Calculated properties

monoclinic Rb₆TaNbSe₆Te₂ (Cm); HSE06; ΔH_mix relative to Rb₃NbSe₃Te (Cmc21) and Rb₃TaSe₃Te (Cmc21) -0.003 meV atom⁻¹